First-principles data

orthorhombic ZnGe2P in Pmm2 was studied in DFT (r2SCAN), where its ε″ (interband, 3 eV) equals 9.5 and its ε″ (interband, 5 eV) equals 13.

Within hybrid DFT (HSE06), orthorhombic CsBrF4 in Immm is found to have a calculated minimum direct band gap of 5.17 eV and a bandgap calculated with spin–orbit coupling (SOC) of 5.13 eV.

trigonal strontium calcium nickel phosphide SrCaNi2P2 in P-3m1 was studied in DFT (r2SCAN), where its ε″ (interband, 0.5 eV) equals 0.85, its ε″ (interband, 0.75 eV) equals 23, its ε″ (interband, 1 eV) equals 21, its ε″ (interband, 1.25 eV) equals 13, its ε″ (interband, 1.5 eV) equals 7.0 and its ε″ (interband, 2 eV) equals 5.3.

Within r²SCAN+rVV10, monoclinic rubidium lithium ruthenium bromide Rb2LiRuBr6 in C2/m is found to have a m_h* (∥ b) of 3.5 mₑ, a m_h at 2° to the (001) plane normal of 4.6 mₑ and a hole effective mass m_h* at 2° from [100] of 9.7 mₑ.

Within r²SCAN+U, orthorhombic strontium manganese titanium oxide Sr2MnTiO5 in Ima2 is found to have a magnetic moment of 0.00 μ_B/atom.

Within r²SCAN+U, tetragonal NaPuMoO4(SO4) in I-4 is found to have an avg. Bader charge (Na) of 0.91 e, an avg. Bader charge (Pu) of 2.31 e, an avg. Bader charge (Mo) of 2.80 e, an avg. Bader charge (S) of 4.07 e and an avg. Bader charge (O) of -1.26 e.

hexagonal Ba-Pd-Sn compound BaPd3Sn2 in P6mm was studied in DFT (r2SCAN), where its 400–700 nm absorption cross section per volume of a sphere in water in the small-particle limit equals 22 μm²/μm³ and its 700–1350 nm absorption cross section per volume of a sphere in water in the small-particle limit equals 8.3 μm²/μm³.

Within DFT (r2SCAN), orthorhombic Ca-Mg-In compound CaMg2In in Pmmn is found to have a bulk elastic modulus of 37 GPa.

tetragonal Fe-Pt-Al compound Fe4PtAl5 in P4/mmm was studied in DFT (r2SCAN), where its (ρλ)_max (worst transport axis) equals 49.2 ×10⁻¹⁶ Ω m².

triclinic MnIn(BO3)2 in P-1 was studied in r²SCAN+U, where its magnetic moment equals 0.00 μ_B/atom.

Within r²SCAN+rVV10 shifted to the HSE06 gap, monoclinic C7H4BrN3O2 in P21/c is found to have a calculated absorption edge offset above E_g of 0.00 eV, a direct absorption edge (α = 10 μm⁻¹) of 2.63 eV, a coefficient of direct absorption for 589 nm light of 0.00 per μm and an ideal solar cell efficiency for a 0.5 μm thick absorber with direct absorption only of 11.3 %.

orthorhombic Sc4C2Sb in Cmcm was studied in DFT (r2SCAN), where its Fermi-level DOS including spin-orbit effects equals 0.32 per eV per atom.